Simulation summary

Formula & Case & Theory & Remark & Insertion energy of the intact molecule from the gas phase to a site beside the bond in the empty glass [eV] \\
\hline
WO3 (amorphous) & reaction W-O + NH3 → W-NH2 + H-O of one molecule with one W-O bond, for one 1.69 Å W–O bond taken as typical, the attacked W having 6 O neighbours and the leaving O having 1 W neighbours & PBE0-D3(BJ) on r2SCAN+rVV10 geometries & not checked against measurements; a learned potential made the glass; other bonds change too; its cells are open ones, with large voids; the search is unsure in glasses with a metal & -1.27 \\
La2Si2O7 (amorphous) & reaction Si-O + HF → Si-F + H-O of one molecule with one Si-O bond, one bond selected for low product energy, r = 1.64 Å, CN(attacked Si) = 4 O, CN(leaving O) = 1 Si + 2 La, angles to the bond at the leaving atom 96° and 108° & rev-vdW-DF2 on r2SCAN+rVV10 geometries & not checked against measurements; a learned potential made the glass; other bonds change too; the search is unsure in glasses with a metal & -0.68 \\
Nb2O5 (amorphous) & reaction Nb-O + CH3OH → Nb-OCH3 + H-O of one molecule with one Nb-O bond, one bond selected for low E_product, r = 1.8 Å, θ(Nb–O–Nb) = 142°, nearest neighbors of attacked Nb: 5 O, of leaving O: 2 Nb & r2SCAN on r2SCAN+rVV10 geometries & not checked against measurements; a learned potential made the glass; other bonds change too; the search is unsure in glasses with a metal & -0.04 \\
As2Se3 (amorphous) & reaction Se-Se + HF → Se-F + H-Se of one molecule with one Se-Se bond, selected Se–Se bond, r = 2.35 Å, low TS energy, attacked Se bound to 1 Se and 1 As, leaving Se bound to 1 Se and 1 As at 92° to the bond & r2SCAN on r2SCAN+rVV10 geometries & not checked against measurements; a learned potential made the glass & -0.30 \\
hydrogenated amorphous silicon (a-Si:H) containing 10% hydrogen (H12Si108 supercell) & reaction Si-H + H2S → Si-SH + H2 of one molecule with one Si-H bond, representative 1.49 Å Si–H bond, attacked Si with 2 H + 2 Si neighbours, leaving H with 1 Si & r2SCAN+rVV10 & not checked against measurements; a learned potential made the glass; some cells of the glass have a lower form & 0.20 \\
fluorosilicate glass (SiOF) with 7% F (modelled as Si36F8O68) & reaction Si-O + H2S → Si-SH + H-O of one molecule with one Si-O bond, at one 1.61 Å bond picked as typical, with the attacked Si bonded to 4 O, and the leaving O to 2 Si at an angle of 168° to the bond & PBE0-D3(BJ) on r2SCAN+rVV10 geometries & not checked against measurements; the glass is a bond-switching model & 0.20 \\
SnO2 (amorphous) & reaction Sn-O + H2O → Sn-OH + H-O of one molecule with one Sn-O bond, one site chosen for a low-lying TS, d(Sn–O) = 1.93 Å, ∠Sn–O–Sn = 128°, 5 O on the attacked Sn, 2 Sn on the leaving O & r2SCAN+rVV10 & not checked against measurements; a learned potential made the glass; the search is unsure in glasses with a metal & -0.56 \\
amorphous GeS2 & reaction Ge-S + H2 → Ge-H + H-S of one molecule with one Ge-S bond, at one 2.22 Å bond picked as typical, with the attacked Ge bonded to 4 S, and the leaving S to 2 Ge at an angle of 106° to the bond & rev-vdW-DF2 on r2SCAN+rVV10 geometries & not checked against measurements; a learned potential made the glass & -0.08 \\
amorphous Si40C44H60 (SiC:H, [H] = 42 at.%) & reaction Si-H + CH3OH → Si-OCH3 + H2 of one molecule with one Si-H bond, attacked Si[1H, 1C, 2Si] on a typical 1.48 Å bond, leaving H[1Si] & r2SCAN+rVV10 & not checked against measurements; the glass is a bond-switching model & 0.06 \\
Si44O66 model of amorphous SiOₓ with x = 1.5 & reaction Si-O + HCl → Si-Cl + H-O of one molecule with one Si-O bond, one typical site, bond length 1.63 Å, attacked Si bound to 3 O and 1 Si, leaving O bound to 2 Si with a bond angle of 146° & r2SCAN+rVV10 & not checked against measurements; the glass is a bond-switching model & 0.14 \\
GeSe (amorphous) & reaction Ge-Ge + CH3OH → Ge-OCH3 + H-Ge of one molecule with one Ge-Ge bond, at one representative 2.47 Å bond, attacked Ge coordinated to 2 Se and 2 Ge, leaving Ge coordinated to 2 Se and 2 Ge at 91°, 102° and 151° to that bond & r2SCAN on r2SCAN+rVV10 geometries & not checked against measurements; a learned potential made the glass & -0.34 \\
SrTiO3 (amorphous) & reaction Ti-O + NH3 → Ti-NH2 + H-O of one molecule with one Ti-O bond, at one 1.98 Å bond picked for a low transition state and for a low product, with the attacked Ti bonded to 5 O, and the leaving O to 3 Ti and 1 Sr at angles of 96°, 107° and 156° to the bond & PBE0-D3(BJ) on r2SCAN+rVV10 geometries & not checked against measurements; a learned potential made the glass; other bonds change too; the search is unsure in glasses with a metal & -0.18 \\
Si4O5N2 (amorphous) & reaction Si-N + HCl → Si-Cl + H-N of one molecule with one Si-N bond, attack at Si bearing 3 O and 1 N, on one 1.84 Å bond picked for its low-lying product, the leaving N shared by 3 Si at 110° and 142° to the bond & rev-vdW-DF2 on r2SCAN+rVV10 geometries & not checked against measurements; a learned potential made the glass & 1.61 \\
SiO2 (amorphous, densified) & reaction Si-O + HCl → Si-Cl + H-O of one molecule with one Si-O bond, site selected as typical, Si–O distance 1.63 Å, first shell of 4 O for the attacked Si and 2 Si for the leaving O, Si–O–Si = 124° & r2SCAN on r2SCAN+rVV10 geometries & not checked against measurements; the glass is a bond-switching model & 1.65 \\
InGaZnO4 (amorphous) & reaction Ga-O + NH3 → Ga-NH2 + H-O of one molecule with one Ga-O bond, one typical bond, r(Ga–O) = 1.84 Å, CN(attacked Ga) = 4 O, CN(leaving O) = 2 Ga + 1 Zn, θ at O = 111°, 113° relative to the bond & r2SCAN+rVV10 & not checked against measurements; a learned potential made the glass; other bonds change too; the search is unsure in glasses with a metal & 1.02 \\
methylated silica glass (SiCOH) with three Si atoms per methyl group (simulation cell Si30C10O55H30) & reaction Si-O + CH3OH → Si-OCH3 + H-O of one molecule with one Si-O bond, site selected as typical, Si–O distance 1.62 Å, first shell of 4 O for the attacked Si and 2 Si for the leaving O, Si–O–Si = 136° & rev-vdW-DF2 on r2SCAN+rVV10 geometries & not checked against measurements; the glass is a bond-switching model & 0.07 \\
Ta2O5 (amorphous) & reaction Ta-O + H2S → Ta-SH + H-O of one molecule with one Ta-O bond, site selected as typical, Ta–O distance 1.9 Å, first shell of 6 O for the attacked Ta and 2 Ta for the leaving O, Ta–O–Ta = 141° & r2SCAN+rVV10 & not checked against measurements; a learned potential made the glass; other bonds change too; the search is unsure in glasses with a metal & 1.68 \\
amorphous CaMgSi2O6 & reaction Si-O + HF → Si-F + H-O of one molecule with one Si-O bond, at one 1.67 Å bond picked as typical, with the attacked Si bonded to 4 O, and the leaving O to 2 Si and 1 Ca at angles of 88° and 111° to the bond & PBE0-D3(BJ) on r2SCAN+rVV10 geometries & not checked against measurements; a learned potential made the glass; other bonds change too; the search is unsure in glasses with a metal & -0.70 \\
MgAl2O4 (amorphous) & reaction Mg-O + HF → Mg-F + H-O of one molecule with one Mg-O bond, one scissile bond of 1.96 Å picked for a low-energy TS, attacked Mg centre bearing 5 O, departing O bearing 2 Al and 1 Mg at 109° and 133° to the scissile bond & PBE0-D3(BJ) on r2SCAN+rVV10 geometries & not checked against measurements; a learned potential made the glass; other bonds change too; the search is unsure in glasses with a metal & -0.48 \\
GeSe2 (amorphous) & reaction Ge-Se + HBr → Ge-Br + H-Se of one molecule with one Ge-Se bond, one site chosen for a low-lying TS, d(Ge–Se) = 2.5 Å, ∠Ge–Se–Ge = 93°, 3 Se on the attacked Ge, 2 Ge on the leaving Se & r2SCAN on r2SCAN+rVV10 geometries & not checked against measurements; a learned potential made the glass & -0.15 \\
SiO2 glass with six Si atoms per OH group (represented by Si36O75H6) & reaction Si-OH + H2S → Si-SH + H2O of one molecule with one Si-OH bond, reaction at Si in 4-fold O coordination, cleaving a representative 1.62 Å bond to O that links 1 H and 1 Si at an angle of 114° & r2SCAN+rVV10 & not checked against measurements; the glass is a bond-switching model & -0.51 \\
amorphous Si28B6P4O75 (BPSG, 3 B : 2 P : 14 Si) & reaction P-O + HCl → P-Cl + H-O of one molecule with one P-O bond, for cleavage of one typical 1.57 Å bond between the P under attack (bound to 4 O) and the departing O (bound to 1 P and 1 Si, bond angle 123°) & r2SCAN+rVV10 & not checked against measurements; the glass is a bond-switching model & -0.51 \\
silicon-rich amorphous SiN:H containing 13 at.% hydrogen (modeled as Si52N56H16) & reaction Si-Si + HCl → Si-Cl + H-Si of one molecule with one Si-Si bond, one representative bond, r = 2.41 Å, attacked atom Si (neighbors H ×1, N ×2, Si ×1), leaving atom Si (neighbors N ×3, Si ×1, angles to the bond 107°/110°/111°) & r2SCAN+rVV10 & not checked against measurements; the glass is a bond-switching model & 1.55 \\
ZnSnO3 (amorphous) & reaction Zn-O + H2 → Zn-H + H-O of one molecule with one Zn-O bond, for cleavage of an individual 2.07 Å Zn–O bond chosen for a low-lying transition state, target Zn bearing 4 O, departing O shared by 3 Zn and 1 Sn at 97°, 111° and 125° to that bond & r2SCAN on r2SCAN+rVV10 geometries & not checked against measurements; a learned potential made the glass; other bonds change too; the search is unsure in glasses with a metal; includes a lasting rearrangement of the glass & 0.55 \\
amorphous SiOC (9 at.% C, no H, modeled as Si42C10O64) & reaction Si-C + HCl → Si-Cl + H-C of one molecule with one Si-C bond, one typical bond, r(Si–C) = 1.89 Å, CN(attacked Si) = 2 O + 2 C, CN(leaving C) = 4 Si, θ at C = 84°, 103°, 112° relative to the bond & r2SCAN on r2SCAN+rVV10 geometries & not checked against measurements; the glass is a bond-switching model & 1.81 \\
amorphous SiBCN with 8% H (modelled as Si28B24N54C8H10) & reaction B-N + CH3OH → B-OCH3 + H-N of one molecule with one B-N bond, at one 1.46 Å bond picked for a low transition state, with the attacked B bonded to 2 N and 1 C, and the leaving N to 1 B and 2 Si at angles of 109° and 114° to the bond & PBE0-D3(BJ) on r2SCAN+rVV10 geometries & not checked against measurements; the glass is a bond-switching model; this glass's gap and easiest reactions may be those of defects & -0.76 \\
amorphous Hf2Si2O5N2 & reaction Si-N + H2 → Si-H + H-N of one molecule with one Si-N bond, at one 1.78 Å bond picked for a low product, with the attacked Si bonded to 3 O and 1 N, and the leaving N to 3 Si at angles of 116° and 120° to the bond & rev-vdW-DF2 on r2SCAN+rVV10 geometries & not checked against measurements; a learned potential made the glass; the search is unsure in glasses with a metal & 0.43 \\
Y2Si2O7 (amorphous) & reaction Y-O + NH3 → Y-NH2 + H-O of one molecule with one Y-O bond, one scissile bond of 2.39 Å picked for a low-energy TS, attacked Y centre bearing 8 O, departing O bearing 1 Si and 2 Y at 92° and 112° to the scissile bond & r2SCAN+rVV10 & not checked against measurements; a learned potential made the glass; other bonds change too; the search is unsure in glasses with a metal & -0.38 \\
Zr2Al2O7 (amorphous) & reaction Al-O + H2 → Al-H + H-O of one molecule with one Al-O bond, one typical bond, r(Al–O) = 1.83 Å, CN(attacked Al) = 5 O, CN(leaving O) = 2 Al + 1 Zr, θ at O = 105°, 152° relative to the bond & r2SCAN on r2SCAN+rVV10 geometries & not checked against measurements; a learned potential made the glass; the search is unsure in glasses with a metal & 0.72 \\